HSE06+D3 predicts that monoclinic GeH3F (space group P2_1/c) has a mean bond length between the Ge site and its 3 nearest neighbours of 1.512 Å.

r2SCAN meta-GGA predicts that Ge2Te5 (space group C2/m) has a mean bond length between the Ge site and its 3 nearest neighbours of 2.742 Å.